formula & symmetry & case & theory & remark & result \\
\hline
post-reactive complex for GeCl$_4$ + In(CH$_3$)$_3$ → GeCl$_3$CH$_3$ + In(CH$_3$)$_2$Cl (ligand exchange, gas phase) & - & singlet & PW6B95-D3(BJ)//ωB97X-D3(BJ) & not checked against measurements & enthalpy at 298 K relative to the separated reactants -148.4 kJ/mol \\
Pb2ZrTiO6 & R3m & Fe on Ti's site & r2SCAN with HSE06 band edges & a further charge may be stable; this method missed its lab check & highest stable charge 1 e; lowest stable charge -2 e \\
Na$_2$Si$_2$O$_5$ (amorphous) & - & one N2 molecule, at one cell's lowest site, centred 2.31 Å from the nearest atom of the undisturbed glass, closest contact N to Na 2.61 Å & PBE0-D3(BJ) on r2SCAN+rVV10 geometries & not checked against measurements; a learned potential made the glass; bonds of the glass change & solution energy (from the free gas, negative if bound) 0.02 eV \\
hydroxylated (0001) surface of α-Al$_2$O$_3$ with a bridging OH density of 15.3 nm⁻² & - & W atom (in Cl3W; bonded to 3 Cl, and to 3 O of the surface) of the adsorbed product of the step O-H* + O-WCl4* → (O)2WCl3* + HCl (earlier: WCl5 binds at O-H and loses Cl as HCl), coverage 0.73 per nm² & r2SCAN ΔSCF on r2SCAN+rVV10 geometries & not checked against measurements; the product may have lower forms; about the mean of a spin-split line; less sure for a transition metal in a compound & initial-state part of the W 4f7/2 shift (relative to W bonded to 6 F in gaseous WF6) -5.14 eV \\
clean (010) surface of β-Ga$_2$O$_3$ & - & N atom (in C6H16NSi; bonded to 2 C and Si, and to Ga of the surface) of reacted SiH3(NiPr2) (split into C6H16NSi (on Ga and O) and H (on Ga)), coverage 0.73 per nm² & HSE06 ΔSCF on r2SCAN+rVV10 geometries & its lab check passed, but had no case like this; the surface is metastable, as it has a lower form; other products may be lower & core-level N 1s binding energy (from the vacuum level of the adsorbate-free surface, calibrated to one measured line) 404.58 eV \\
Si(100)-(2×1) with every dimer capped by one OH and one H, the OH groups aligned on one side of the row & - & C atom (bonded to 3 H and N; one of 6 alike) of intact adsorbed Al(NMe2)3, coverage 0.85 per nm² & r2SCAN on r2SCAN+rVV10 geometries & the surface is metastable, as it has a lower form; at best metastable, as a reacted form is lower & Bader charge of C (ground state) 0.40 e; Bader charge of C (with the core hole, counting its charge) -0.76 e; adsorbate's gain of Bader electrons with the core hole (which overstates the charge transfer) 0.09; range of the initial-state C 1s shifts over the like atoms (highest less lowest) 0.41 eV \\
reaction Ni(CH2CHCH2)(Cp)* → Ni(cyclo[CCHCHCHCH])(CH2CHCH2)* + H* on Ni-terminated δ-Ni2Si(100) (axes b < a < c) & - & - & harmonic transition-state theory on rev-vdW-DF2 & this method missed its lab check on barriers; an adsorbate's ring lies on the surface, and has nearly left its metal; close to its periodic image, so may depend on the cell's size; the barrier may be too low, as DFT didn't follow the whole path & log10 of the forward rate constant in s⁻¹ (200 °C) -0.5; log10 of the forward rate constant in s⁻¹ (300 °C) 1.9; log10 of the forward rate constant in s⁻¹ (400 °C) 3.6; log10 of the backward rate constant in s⁻¹ (300 °C, per site at unit coverages) 1.6 \\
monoclinic ZrO$_2$(-111), initially bare, with O replaced by 2 F at 6.8 per nm² & - & recoil ejection of ZrF from the surface, kick along the outward normal to the group ZrF as a whole with ligands that it shared with its neighbours, which has 4 Zr-O, 3 Zr-F and 1 F-Zr bonds to the surface and whose Zr lies 2.95 Å below the highest atom, 1.33 nm² cell at 0 K, one trajectory after a recoil of 14.21 eV, the departing fragment being the kicked atoms with any ligands that hung on them, less any that have broken away & r2SCAN molecular dynamics & may be off, as the trajectory didn't conserve energy well & force pulling the departing fragment back (at 107.62 fs) 2.72 eV/Å; force pulling the departing fragment back (at 136.34 fs) 0.72 eV/Å; force pulling the departing fragment back (at 175.34 fs) -1.38 eV/Å; force pulling the departing fragment back (at 217.34 fs) -0.71 eV/Å; force pulling the departing fragment back (at 253.34 fs) 0.35 eV/Å \\
NH$_2$/NH-terminated β-Si$_3$N$_4$(0001) (6.0 NH$_2$ nm⁻², 6.0 NH nm⁻²) & - & band of the Si-N stretch of NH2 bonded to Hf and Si (2 modes per cell) at the reacting site after the step N-HfCl(NH2)2* + NH3 → N-Hf(NH2)3* + HCl (earlier: HfCl4 binds at N-H and loses Cl as HCl, then NH3 replaces the grafted group's Cl with NH2, releasing HCl (twice)), 1.5 nm² cell & r2SCAN+rVV10 & the product may have lower forms; less sure, as it couples to atoms that were held & share of the named motion in the band 75 % \\
W(110), with half a layer of O in threefold hollows (2×1) & - & Cl atom (in Cl3Hf; bonded to Hf, and to W of the surface) of the adsorbed product of the step HfCl4 → HfCl3* + Cl*, coverage 0.88 per nm² & r2SCAN ΔSCF on r2SCAN+rVV10 geometries & not checked against measurements; the product may have lower forms & core-level Cl 2p3/2 binding-energy shift (relative to Cl bonded to Hf in gaseous HfCl4, after adding the adsorbate-free surface's work function) -1.79 eV; initial-state part of the Cl 2p3/2 shift (relative to Cl bonded to Hf in gaseous HfCl4, after adding the adsorbate-free surface's work function) 0.68 eV; final-state (screening) part of the Cl 2p3/2 shift (relative to Cl bonded to Hf in gaseous HfCl4, after adding the adsorbate-free surface's work function) -2.47 eV \\
low-cristobalite SiO$_2$ (101) facet terminated by single silanols at 4.9/nm² & - & O atom (bonded to C and Al) of intact adsorbed Al(OEt)3, coverage 0.61 per nm² & r2SCAN ΔSCF on r2SCAN+rVV10 geometries & its lab check passed, but had no case like this & core-level O 1s binding energy (from the vacuum level of the adsorbate-free surface, calibrated to one measured line) 536.58 eV; core-level O 1s binding-energy shift (relative to the substrate's own line) -1.39 eV; initial-state part of the O 1s shift (relative to the substrate's own line) -1.50 eV; final-state (screening) part of the O 1s shift (relative to the substrate's own line) 0.11 eV \\
borosilicate glass with four B to 15 Si (modelled as Si30B8O72) & - & one H2O molecule, at one cell's bottleneck, centred 2.09 Å from the nearest atom of the undisturbed glass, closest contact H to O 1.78 Å & r2SCAN on r2SCAN+rVV10 geometries & not checked against measurements; the glass is a bond-switching model; what the saddle joins is unconfirmed; the barrier is only a lower bound for its path; a lower path may be missing & barrier to permeation (highest point of the easiest path through the glass, relative to the free gas) 0.32 eV; barrier to diffusion (highest point of the easiest path through the glass, relative to the lowest site) 0.69 eV \\
a-Al$_2$O$_3$/a-In$_3$GaZn$_2$O$_8$ stack & - & O atom (bonded to 1 H at 0.99 Å, 1 Al at 1.75 Å and 1 In at 2.17 Å; bonded to the added H; 0.7 Å into the amorphous In3GaZn2O8 from the interface) at an O vacancy with added H (charge +3; 1.2 Å into the amorphous In3GaZn2O8 from the interface) in a stack & PBEsol ΔSCF on HSE06 geometries & atoms' shifts narrowly missed their lab check; one small model of the interface; includes a wider rearrangement of the stack; atoms move off their sites; the passivant doesn't stay bonded at the defect & core-level O 1s binding-energy shift (relative to the same atom without the defect) 2.38 eV; initial-state part of the O 1s shift (relative to the same atom without the defect) 1.77 eV; final-state (screening) part of the O 1s shift (relative to the same atom without the defect) 0.61 eV \\
AlF$_3$ (aluminum trifluoride) & - & F primary knock-on atom (PKA), α-AlF3 structure, bonded to 2 Al, 176-atom cell at 0 K, kicked about 3° off [0001], 54° from pointing at a bonded neighbour, on a line that passes 0.8 Å from the F atom 4.1 Å ahead, one trajectory after a recoil of 15.7 eV & r2SCAN molecular dynamics & - & kinetic energy of the struck atom (at 31.26 fs) 1.88 eV; kinetic energy of the struck atom (at 46.49 fs) 0.27 eV; kinetic energy of the struck atom (at 69.68 fs) 0.36 eV; kinetic energy of the struck atom (at 103.62 fs) 0.65 eV; kinetic energy of the struck atom (at 152.16 fs) 0.54 eV \\
film of Hf$_{0.5}$Zr$_{0.5}$O$_2$ on SiO$_2$-covered Si(001) & - & O atom (bonded to 2 Si at 1.63 Å with an angle of 169°; 4.6 Å from the defect's centre; 0.2 Å into the Si from the Si/SiO2 interface at the channel's lower face) at an O vacancy (charge 0; 2.3 Å into the amorphous SiO2 from the SiO2/Hf0.5Zr0.5O2 interface nearest the channel's lower face) in a stack & r2SCAN ΔSCF on HSE06 geometries & atoms' shifts narrowly missed their lab check; one small model of the interface; includes a wider rearrangement of the stack; includes this model's interface dipole & core-level O 1s binding-energy shift (relative to the mean line inside the amorphous SiO2 on the channel's upper face without the defect) -1.12 eV \\
the reaction AlH(CH3)2* → AlH(CH3)* + CH3* on Al-terminated NiAl(100) & - & - & optB88-vdW//rev-vdW-DF2 & this method puts whole depositions too far uphill & reaction energy (each species adsorbed separately) -0.71 eV \\
HfN (hafnium mononitride) & No. 225 & V_N–Br complex, Br next to 6 Hf and 12 N, including the vacancy's formation, Br taken from HBr with release of H2, removed N referred to the pure element & PBEsol on rescaled r2SCAN geometries & not checked against measurements & solution energy (without zero-point energy) 7.80 eV; solution energy (with zero-point energy from r2SCAN) 7.82 eV \\
a 6-atom Nb cluster on θ-TaN(0001), with a full layer of NH in the places of the next N & - & lowest form found, unreacted with the surface & GGA-PBEsol & the same calculation in r2SCAN+rVV10 missed its lab check; a larger cell may hold a lower, longer shape; rests on an intact structure that is metastable against reacting with the surface; the program warned about an electronic state; an idealized termination & binding energy per atom against free atoms (positive if bound) 5.79 eV \\
wurtzite GaN with Zn replacing Ga at the 180° domain wall on (21-30) & - & an IDB* with a kink every 2½ cells, whose step moves those kinks, charge -1, one defect per 87 Å² of wall & r2SCAN on r2SCAN+rVV10 geometries & not checked against measurements; uncorrected for its images' field, which can attract the wall & barrier for the wall to step through the defect (easier direction) 1.071 eV; barrier for the wall to step through the defect (harder direction) 1.074 eV; highest overall climb for the wall to pass the defect (easier direction) 1.246 eV; highest overall climb for the wall to pass the defect (harder direction) 1.289 eV \\
amorphous In-Ga-O with In:Ga = 1:1 & - & Ga atom (bonded to 4 O; 3.42 Å from the defect) at an O vacancy holding two H (charge +2; as one H on metal and a hydroxyl; the missing O was bonded to 2 In and 2 Ga; nearest metals Ga at 2.0 Å, In at 2.3 Å, Ga at 2.3 Å, In at 3.0 Å and In at 3.3 Å) & r²SCAN & not checked against measurements; a learned potential made the glass; without the cell's charged background, about 0.2 eV higher per unit of positive charge; with the core hole its sign may differ & initial-state Ga 1s binding-energy shift (relative to its element's mean in the defect-free film) -0.08 eV; initial-state Ga 1s binding-energy shift (relative to the same atom without the defect) 0.23 eV \\
BePd$_3$ & No. 63 & averaged over orientations, single crystal with fully diffuse surfaces & RPBE + a Boltzmann size-effect model & not checked against measurements; its bulk resistivity comes from a calculation that missed its lab check & thin-film resistivity at 295 K (5 nm thick) 18.4 μΩ cm; thin-film resistivity at 295 K (10 nm thick) 12.8 μΩ cm; thin-film resistivity at 295 K (20 nm thick) 9.64 μΩ cm; thin-film resistivity at 295 K (50 nm thick) 7.66 μΩ cm \\
a shorted capacitor of wurtzite Al0.86B0.14N (0001) between Mo-ended MoN(0001) electrodes & - & 8 cation planes thick, ordered alloy with zigzag chains of the rarer cation, NiAs-type MoN strained to fit the film, single domain, at the interface that the polarization points away from & r2SCAN+rVV10 & not checked against measurements; the electrode is strained by up to 6.4%; an interface reacted & areal density of contacts from the film's N to the electrode's Mo 23.3 per nm²; shortest length of contacts from the film's N to the electrode's Mo 2.17 Å; mean length of contacts from the film's N to the electrode's Mo 2.35 Å; areal density of contacts from the film's Al to the electrode's Mo 23.3 per nm²; shortest length of contacts from the film's Al to the electrode's Mo 2.70 Å; mean length of contacts from the film's Al to the electrode's Mo 2.98 Å \\
rock-salt magnesia & - & pair made of a Ga-on-Mg substitution and a Mg vacancy, charge 0, spin 1/2, about Cs symmetry, nucleus: O with 6 Mg at 2.08 to 2.15 Å, 2.95 Å from the atom with the most spin & PBEsol on HSE06 geometries & HSE06, which gave the structure, may spread the hole too far & isotropic ¹⁷O hyperfine coupling a -0.70 MHz; axial ¹⁷O hyperfine coupling b (A∥ = a + 2b) -4.63 MHz; quadrupole coupling eQVzz/h of ¹⁷O -0.58 MHz; net spin on the atom (in its Voronoi cell) 0.028 electrons \\
a C vacancy near the interface of SiO2 on 4H-SiC(11-20) & - & 2.3 Å into the 4H-SiC from interface 1, at a site bonded to 4 Si & HSE06 & one site in one model; involves a charge that breaks a bond of the interface's own; this method missed its lab check & isotropic Si-29 hyperfine coupling of the atom with the most spin (charge state -1) -443.1 MHz \\